Computed values

[HSE06 on r²SCAN geometries] a-Ga2O3, O atom (bonded to 4 Ga; 3.53 Å from the defect) at an O vacancy with one H 2.9 Å away (charge -1; as H on metal; the missing O was bonded to 3 Ga; the metals nearest to the vacant site are Ga at 1.3 Å, Ga at 1.6 Å, Ga at 2.6 Å, Ga at 3.5 Å and Ga at 3.5 Å) (remark: such values missed their lab check; a learned potential made the glass; metals trap two of the electrons): quadrupole coupling C_Q of ¹⁷O = 2.94 MHz
[LAK on r²SCAN geometries] amorphous In-Zn oxide (In:Zn = 5:1), O atom (bonded to 4 In; to 3 In without the defect; 3.19 Å from the defect) at interstitial H (charge -1; as a hydroxyl; nearest metals In at 2.6 Å, In at 2.7 Å, In at 2.7 Å, In at 3.0 Å and In at 3.1 Å) (remark: such values missed their lab check; a learned potential made the glass; it may ionize in a larger cell; metals trap two of the electrons, and in HSE06 such forms are almost never as stable as charge +1; includes a lasting rearrangement of the glass): quadrupole coupling C_Q of ¹⁷O = -1.50 MHz
[DFT-r2SCAN] a-In–Ga–Zn–O with cation ratio In:Ga:Zn = 1:3:6, O atom (bonded to 3 Zn; to 1 In and 2 Zn without the defect; 2.44 Å from the defect) at an O vacancy (charge +2; the missing O was bonded to 1 In, 1 Ga and 2 Zn; nearest metals Ga at 2.2 Å, Zn at 2.2 Å, Zn at 2.3 Å, In at 2.5 Å and Zn at 2.9 Å) (remark: such values missed their lab check; a learned potential made the glass): quadrupole coupling C_Q of ¹⁷O = 3.00 MHz, field-gradient asymmetry η = 0.86
[DFT-r2SCAN] a-InGaZnO4 model prepared by cooling at 3 K/ps, O atom (bonded to 1 Ga and 3 Zn; 3.31 Å from the defect) at an O vacancy with one H 2.4 Å away (charge -1; as H on metal; the missing O was bonded to 2 Ga and 1 Zn; the metals nearest to the vacant site are Zn at 1.4 Å, Ga at 1.4 Å, Ga at 2.0 Å, Zn at 3.4 Å and Zn at 3.7 Å) (remark: such values missed their lab check; a learned potential made the glass; it may ionize in a larger cell; metals trap two of the electrons, and in HSE06 such forms are almost never as stable as charge +1): quadrupole coupling C_Q of ¹⁷O = -2.78 MHz, field-gradient asymmetry η = 0.52
[LAK on r²SCAN geometries] a-In–Ga–Zn–O with cation ratio In:Ga:Zn = 2:1:3, O atom (bonded to 1 In and 3 Zn; 2.84 Å from the defect) at an O vacancy holding one H (charge -1; as H on metal; the missing O was bonded to 2 In and 2 Zn; nearest metals Zn at 1.5 Å, In at 1.7 Å, Zn at 2.1 Å, In at 2.5 Å and In at 3.5 Å) (remark: such values missed their lab check; a learned potential made the glass; it may ionize in a larger cell; metals trap two of the electrons, and in HSE06 such forms are almost never as stable as charge +1): quadrupole coupling C_Q of ¹⁷O = 2.02 MHz
[LAK on r²SCAN geometries] a-InGaO (In:Ga = 2:1), O atom (bonded to 3 In and 1 Ga; 3.10 Å from the defect) at interstitial H (charge -1; as a hydroxyl; nearest metals Ga at 2.4 Å, In at 2.5 Å, In at 2.7 Å, In at 2.9 Å and In at 3.0 Å) (remark: such values missed their lab check; a learned potential made the glass; the structure isn't a minimum in HSE06; it may ionize in a larger cell; metals trap two of the electrons, and in HSE06 such forms are almost never as stable as charge +1): quadrupole coupling C_Q of ¹⁷O = -1.91 MHz
[DFT-r2SCAN] a-InGaO (In:Ga = 1:5), O atom (bonded to 3 Ga; 3.50 Å from the defect) at an O vacancy (charge +2; the missing O was bonded to 2 In and 2 Ga; nearest metals Ga at 1.7 Å, Ga at 2.2 Å, In at 2.5 Å, In at 2.9 Å and Ga at 3.1 Å) (remark: such values missed their lab check; a learned potential made the glass; includes a lasting rearrangement of the glass): quadrupole coupling C_Q of ¹⁷O = 4.68 MHz, field-gradient asymmetry η = 0.80
[LAK on r²SCAN geometries] amorphous In-Ga oxide (In:Ga = 1:2), O atom (bonded to 1 In and 2 Ga; 2.85 Å from the defect) at an O vacancy (charge +2; the missing O was bonded to 3 Ga; nearest metals Ga at 1.8 Å, Ga at 2.1 Å, Ga at 2.8 Å, In at 3.1 Å and Ga at 3.5 Å) (remark: such values missed their lab check; a learned potential made the glass): quadrupole coupling C_Q of ¹⁷O = 4.88 MHz
[DFT-r2SCAN] amorphous In-Ga-Zn oxide (In:Ga:Zn = 2:1:2), O atom (bonded to 1 In and 2 Ga; 2.80 Å from the defect) at an O vacancy with one H 2.2 Å away (charge -1; as H on metal; the missing O was bonded to 2 In and 1 Zn; the metals nearest to the vacant site are Zn at 1.7 Å, In at 2.0 Å, In at 2.4 Å, Zn at 2.9 Å and Ga at 3.5 Å) (remark: such values missed their lab check; a learned potential made the glass; metals trap two of the electrons, and in HSE06 such forms are almost never as stable as charge +1): quadrupole coupling C_Q of ¹⁷O = 5.42 MHz, field-gradient asymmetry η = 0.39
[HSE06 on r²SCAN geometries] amorphous In-Zn oxide (In:Zn = 1:5), O atom (bonded to 4 Zn; 2.70 Å from the defect) at interstitial H (charge -1; as H on metal; nearest metals Zn at 1.7 Å, Zn at 1.7 Å, Zn at 1.9 Å, Zn at 3.1 Å and Zn at 3.2 Å) (remark: such values missed their lab check; a learned potential made the glass; usually not the lowest form at this charge; the sign means little, as η is near 1): quadrupole coupling C_Q of ¹⁷O = 2.47 MHz
[LAK on r²SCAN geometries] amorphous Ga-Zn oxide (Ga:Zn = 5:1), O atom (bonded to 2 Ga and 1 Zn; 3.84 Å from the defect) at interstitial H (charge +1; as a hydroxyl; nearest metals Ga at 2.4 Å, Zn at 2.6 Å, Ga at 2.6 Å, Zn at 3.1 Å and Ga at 3.1 Å) (remark: such values missed their lab check; a learned potential made the glass; includes a lasting rearrangement of the glass): quadrupole coupling C_Q of ¹⁷O = 5.38 MHz
[LAK on r²SCAN geometries] amorphous In-Ga oxide (In:Ga = 1:1), O atom (bonded to 2 In and 1 Ga; 2.95 Å from the defect) at an O vacancy (charge +2; the missing O was bonded to 3 In and 1 Ga; nearest metals In at 2.3 Å, Ga at 2.4 Å, In at 2.6 Å, In at 2.8 Å and In at 3.8 Å) (remark: such values missed their lab check; a learned potential made the glass): quadrupole coupling C_Q of ¹⁷O = 5.19 MHz
[DFT-r2SCAN] amorphous Ga-Zn oxide (Ga:Zn = 1:1), O atom (bonded to 2 Ga and 1 Zn at 1.82 to 2.05 Å), defect-free, quenched sample 5 (remark: such values missed their lab check; a learned potential made the glass): quadrupole coupling C_Q of ¹⁷O = 5.46 MHz, field-gradient asymmetry η = 0.23
[DFT-r2SCAN] a-GaZnO (Ga:Zn = 2:1), O atom (bonded to 2 Ga and 1 Zn; 2.64 Å from the defect) at an O vacancy (charge 0; the missing O was bonded to 2 Ga and 1 Zn; nearest metals Zn at 1.5 Å, Ga at 1.6 Å, Ga at 1.8 Å, Ga at 3.1 Å and Ga at 3.3 Å) (remark: such values missed their lab check; a learned potential made the glass): quadrupole coupling C_Q of ¹⁷O = -5.66 MHz, field-gradient asymmetry η = 0.62
[HSE06 on r²SCAN geometries] a-InGaO (In:Ga = 3:1), O atom (bonded to 2 In and 1 Ga at 1.82 to 2.23 Å), sample 8, generated by quenching, no defect introduced (remark: such values missed their lab check; a learned potential made the glass): quadrupole coupling C_Q of ¹⁷O = 5.54 MHz
[HSE06 on r²SCAN geometries] a-InZnO (In:Zn = 2:1), O atom (bonded to 2 In and 2 Zn at 1.92 to 2.29 Å), sample 8, generated by quenching, no defect introduced (remark: such values missed their lab check; a learned potential made the glass): quadrupole coupling C_Q of ¹⁷O = -1.50 MHz
[HSE06 on r²SCAN geometries] a-InZnO (In:Zn = 1:3), O atom (bonded to 2 In and 2 Zn; 2.83 Å from the defect) at interstitial H (charge -1; as H on metal; nearest metals Zn at 1.6 Å, Zn at 1.7 Å, Zn at 2.7 Å, In at 2.9 Å and Zn at 3.2 Å) (remark: such values missed their lab check; a learned potential made the glass; usually not the lowest form at this charge; includes a lasting rearrangement of the glass): quadrupole coupling C_Q of ¹⁷O = 4.40 MHz
[HSE06 on r²SCAN geometries] a-InZnO (In:Zn = 1:1), O atom (bonded to 3 In and 1 Zn at 1.98 to 2.45 Å), sample 5, generated by quenching, no defect introduced (remark: such values missed their lab check; a learned potential made the glass; the sign means little, as η is near 1): quadrupole coupling C_Q of ¹⁷O = -2.35 MHz
[HSE06 on r²SCAN geometries] a-In–Ga–Zn–O with cation ratio In:Ga:Zn = 2:3:1, O atom (bonded to 2 Ga and 1 Zn; 3.15 Å from the defect) at an O vacancy holding two H (charge 0; as two H on metals; the missing O was bonded to 2 In and 1 Ga; nearest metals Ga at 1.8 Å, In at 2.1 Å, In at 2.5 Å, Ga at 3.0 Å and Zn at 3.0 Å) (remark: such values missed their lab check; a learned potential made the glass): quadrupole coupling C_Q of ¹⁷O = 6.09 MHz
[HSE06 on r²SCAN geometries] a-In–Ga–Zn–O with cation ratio In:Ga:Zn = 1:4:1, O atom (bonded to 2 In and 2 Ga; to 1 In and 2 Ga without the defect; 3.30 Å from the defect) at an O vacancy (charge 0; the missing O was bonded to 1 In and 2 Ga; nearest metals Ga at 1.8 Å, In at 1.8 Å, Ga at 2.6 Å, Ga at 3.3 Å and Ga at 3.3 Å) (remark: such values missed their lab check; a learned potential made the glass): quadrupole coupling C_Q of ¹⁷O = 3.06 MHz
[LAK on r²SCAN geometries] a-In–Ga–Zn–O with cation ratio In:Ga:Zn = 5:1:6, O atom (bonded to 2 In and 2 Zn; 2.86 Å from the defect) at an O vacancy with one H 3.2 Å away (charge -1; as H on metal; the missing O was bonded to 1 In, 1 Ga and 1 Zn; the metals nearest to the vacant site are In at 1.7 Å, In at 2.0 Å, In at 2.3 Å, Zn at 2.3 Å and Zn at 3.7 Å) (remark: such values missed their lab check; a learned potential made the glass; the structure isn't a minimum in HSE06; metals trap two of the electrons, and in HSE06 such forms are almost never as stable as charge +1): quadrupole coupling C_Q of ¹⁷O = 4.23 MHz
[HSE06 on r²SCAN geometries] a-In–Ga–Zn–O with cation ratio In:Ga:Zn = 1:1:2, O atom (bonded to 1 In and 2 Ga; 2.87 Å from the defect) at interstitial H (charge +1; as a hydroxyl; nearest metals In at 2.7 Å, In at 2.8 Å, Zn at 2.9 Å, Zn at 2.9 Å and Ga at 3.1 Å) (remark: such values missed their lab check; a learned potential made the glass): quadrupole coupling C_Q of ¹⁷O = 6.43 MHz
[LAK on r²SCAN geometries] a-In–Ga–Zn–O with cation ratio In:Ga:Zn = 10:1:1, O atom (bonded to 3 In and 1 Ga; to 2 In and 1 Ga without the defect; 3.26 Å from the defect) at interstitial H (charge -1; as a hydroxyl; nearest metals In at 2.7 Å, In at 2.8 Å, In at 2.8 Å, In at 3.0 Å and In at 3.0 Å) (remark: such values missed their lab check; a learned potential made the glass; metals trap two of the electrons, and in HSE06 such forms are almost never as stable as charge +1; includes a lasting rearrangement of the glass): quadrupole coupling C_Q of ¹⁷O = 2.63 MHz
[DFT-r2SCAN] amorphous Ga-Zn oxide (Ga:Zn = 1:2), O atom (bonded to 1 Ga and 2 Zn; 3.54 Å from the defect) at interstitial H (charge -1; as a hydroxyl; nearest metals Ga at 2.4 Å, Ga at 2.6 Å, Zn at 2.6 Å, Zn at 2.8 Å and Zn at 3.0 Å) (remark: such values missed their lab check; a learned potential made the glass; metals trap two of the electrons, and in HSE06 such forms are almost never as stable as charge +1): quadrupole coupling C_Q of ¹⁷O = 4.49 MHz, field-gradient asymmetry η = 0.44
[HSE06 on r²SCAN geometries] a-In–Ga–Zn–O with cation ratio In:Ga:Zn = 1:3:2, O atom (bonded to 1 In, 2 Ga and 1 Zn; 3.58 Å from the defect) at interstitial H (charge +1; as a hydroxyl; nearest metals Zn at 2.3 Å, Ga at 2.3 Å, Zn at 2.8 Å, Ga at 2.9 Å and Ga at 3.0 Å) (remark: such values missed their lab check; a learned potential made the glass; includes a lasting rearrangement of the glass): quadrupole coupling C_Q of ¹⁷O = -1.62 MHz
[LAK on r²SCAN geometries] amorphous In-Ga-Zn oxide (In:Ga:Zn = 3:2:1), O atom (bonded to 1 In, 1 Ga and 1 Zn; 3.50 Å from the defect) at an O vacancy (charge +2; the missing O was bonded to 1 In and 2 Ga; nearest metals Ga at 1.9 Å, Ga at 2.1 Å, In at 2.1 Å, In at 3.3 Å and Ga at 3.5 Å) (remark: such values missed their lab check; a learned potential made the glass; includes a lasting rearrangement of the glass): quadrupole coupling C_Q of ¹⁷O = 4.10 MHz
[DFT-r2SCAN] amorphous In-Ga-Zn oxide (In:Ga:Zn = 3:1:1), O atom (bonded to 4 In; 2.96 Å from the defect) at interstitial H (charge +1; as a hydroxyl; nearest metals In at 2.5 Å, Ga at 2.6 Å, Zn at 2.6 Å, In at 2.6 Å and In at 2.7 Å) (remark: such values missed their lab check; a learned potential made the glass): quadrupole coupling C_Q of ¹⁷O = 2.60 MHz, field-gradient asymmetry η = 0.84
[HSE06 on r²SCAN geometries] a-GaZnO (Ga:Zn = 1:5), O atom (bonded to 4 Zn at 1.94 to 2.02 Å), sample 3, generated by quenching, no defect introduced (remark: such values missed their lab check; a learned potential made the glass): quadrupole coupling C_Q of ¹⁷O = -1.34 MHz
[LAK on r²SCAN geometries] a-In–Ga–Zn–O with cation ratio In:Ga:Zn = 1:2:1, O atom (bonded to 1 In and 2 Ga; 2.73 Å from the defect) at interstitial H (charge -1; as a hydroxyl; nearest metals Ga at 2.4 Å, Zn at 2.6 Å, In at 3.0 Å, Ga at 3.1 Å and Ga at 3.5 Å) (remark: such values missed their lab check; a learned potential made the glass; it may ionize in a larger cell; metals trap two of the electrons, and in HSE06 such forms are almost never as stable as charge +1): quadrupole coupling C_Q of ¹⁷O = 5.21 MHz